{"compound": "dissociative attachment process e + RhI(CO)3 → I⁻ + Rh(CO)3 in the gas phase", "method": "ωB97M-V//ωB97X-D3(BJ)", "remark": "not checked against measurements", "thermochemical threshold energy at 0 K [eV]": -0.25}
{"compound": "the gas-phase dissociative ionization e⁻ + AlMe2(StBu) → AlMe(StBu) + CH3⁺ + 2 e⁻", "method": "ωB97M-V//ωB97X-D3(BJ)", "remark": "not checked against measurements", "thermochemical threshold energy at 0 K [eV]": 13.32}
{"compound": "gas-phase dissociative electron attachment e⁻ + ScCl2(NHMe) → ScCl(NHMe) + Cl⁻", "method": "r2SCAN-D4//ωB97X-D3(BJ)", "remark": "not checked against measurements", "thermochemical threshold energy at 0 K [eV]": 1.88}
{"compound": "the gas-phase dissociative electron attachment e⁻ + PMe2(OSiMe3) → PMe(OSiMe3)⁻ + CH3", "method": "PBE0-D3(BJ)//ωB97X-D3(BJ)", "remark": "not checked against measurements", "thermochemical threshold energy at 0 K [eV]": 2.49}
{"compound": "the gas-phase dissociative electron attachment e⁻ + Si(O)MeCl → SiOCl + CH3⁻", "method": "r2SCAN-D4//ωB97X-D3(BJ)", "remark": "not checked against measurements", "thermochemical threshold energy at 0 K [eV]": 3.50}
{"compound": "gas-phase ion-pair formation e⁻ + SiH2(thf) → SiH2⁻ + THF⁺ + e⁻", "system": "thf: tetrahydrofuran", "method": "ωB97M-V//ωB97X-D3(BJ)", "remark": "not checked against measurements", "thermochemical threshold energy at 0 K [eV]": 9.18}
{"compound": "the gas-phase ion-pair formation e⁻ + WOBr4 → WBr4⁺ + O⁻ + e⁻", "method": "r2SCAN-D4//ωB97X-D3(BJ)", "remark": "not checked against measurements", "thermochemical threshold energy at 0 K [eV]": 12.34}
{"compound": "gas-phase dissociative electron attachment e⁻ + SbH2(OMe) → SbH(OMe)⁻ + H", "method": "B2GP-PLYP-D3(BJ)//ωB97X-D3(BJ)", "remark": "not checked against measurements", "thermochemical threshold energy at 0 K [eV]": 1.50}
{"compound": "gas-phase dissociative electron attachment e⁻ + InMe3(NH3) → InMe3⁻ + NH3", "method": "ωB97M-V//ωB97X-D3(BJ)", "remark": "not checked against measurements", "thermochemical threshold energy at 0 K [eV]": 0.42}
{"compound": "dissociative attachment process e + YHCl2 → H⁻ + YCl2 in the gas phase", "method": "r2SCAN-D4//ωB97X-D3(BJ)", "remark": "not checked against measurements", "thermochemical threshold energy at 0 K [eV]": 2.25}
{"compound": "electron-impact ion-pair formation from gas-phase GeOI2 giving rearranged GeOI⁺ and I⁻", "method": "PBE0-D3(BJ)//ωB97X-D3(BJ)", "remark": "not checked against measurements", "thermochemical threshold energy at 0 K [eV]": 7.37}
{"compound": "the gas-phase dissociative ionization e⁻ + GeH3(NHtBu) → GeH3⁺ + NHtBu + 2 e⁻", "method": "ωB97M-V//ωB97X-D3(BJ)", "remark": "not checked against measurements", "thermochemical threshold energy at 0 K [eV]": 11.18}
{"compound": "the gas-phase dissociative ionization e⁻ + EtC≡CEt → CH3CH2CC + C2H5⁺ + 2 e⁻", "system": "parent molecule: 3-hexyne", "method": "B2GP-PLYP-D3(BJ)//ωB97X-D3(BJ)", "remark": "this method's mean absolute error is over its lab check's limit", "thermochemical threshold energy at 0 K [eV]": 13.43}
{"compound": "the gas-phase dissociative ionization e⁻ + MoOFCl → MoOF⁺ + Cl + 2 e⁻", "method": "B2GP-PLYP-D3(BJ)//ωB97X-D3(BJ)", "remark": "not checked against measurements", "thermochemical threshold energy at 0 K [eV]": 12.78}
{"compound": "gas-phase electron-impact ion-pair formation e⁻ + (GaF3)2 → GaF3⁺ + GaF3⁻ + e⁻", "method": "B2GP-PLYP-D3(BJ)//ωB97X-D3(BJ)", "remark": "not checked against measurements", "thermochemical threshold energy at 0 K [eV]": 14.05}
{"compound": "electron ionization of gaseous ClF with loss of a neutral fluorine atom to leave Cl⁺ + 2e⁻", "method": "B2GP-PLYP-D3(BJ)//ωB97X-D3(BJ)", "remark": "not checked against measurements", "thermochemical threshold energy at 0 K [eV]": 15.31}
{"compound": "dissociative attachment process e + MoO2HCl → Cl⁻ + MoO2H in the gas phase", "method": "ωB97M-V//ωB97X-D3(BJ)", "remark": "not checked against measurements", "thermochemical threshold energy at 0 K [eV]": 0.83}
{"compound": "dissociative ionization of gas-phase MnBr2 by electron impact to give MnBr⁺ + Br + 2e⁻", "method": "CCSD(T)//ωB97X-D3(BJ)", "remark": "not checked against measurements", "thermochemical threshold energy at 0 K [eV]": 11.70}
{"compound": "the gas-phase ion-pair formation e⁻ + ZnClBr → ZnCl⁺ + Br⁻ + e⁻", "method": "PBE0-D3(BJ)//ωB97X-D3(BJ)", "remark": "not checked against measurements", "thermochemical threshold energy at 0 K [eV]": 9.53}
{"compound": "gas-phase dissociative ionization e⁻ + SeMe(SiH3) → Se(SiH3) + CH3⁺ + 2 e⁻", "method": "PBE0-D3(BJ)//ωB97X-D3(BJ)", "remark": "not checked against measurements", "thermochemical threshold energy at 0 K [eV]": 12.62}
{"compound": "the gas-phase dissociative ionization e⁻ + TaCl4(dmae) → TaCl4⁺ + dmae + 2 e⁻", "system": "dmae: 2-dimethylaminoethoxo", "method": "ωB97M-V//ωB97X-D3(BJ)", "remark": "not checked against measurements", "thermochemical threshold energy at 0 K [eV]": 12.15}
{"compound": "gas-phase dissociative electron attachment e⁻ + Sb(vinyl)Cl2 → SbCl2⁻ + C2H3", "method": "PBE0-D3(BJ)//ωB97X-D3(BJ)", "remark": "not checked against measurements; a ground state's spin is unsure", "thermochemical threshold energy at 0 K [eV]": 0.96}
{"compound": "gas-phase dissociative electron attachment e⁻ + GeH(OMe) → GeH + OCH3⁻", "method": "r2SCAN-D4//ωB97X-D3(BJ)", "remark": "not checked against measurements", "thermochemical threshold energy at 0 K [eV]": 2.24}
{"compound": "dissociative (e,2e) ionization of gas-phase AuCl(C2H4) to C2H4⁺ and neutral AuCl", "method": "ωB97M-V//ωB97X-D3(BJ)", "remark": "not checked against measurements", "thermochemical threshold energy at 0 K [eV]": 12.24}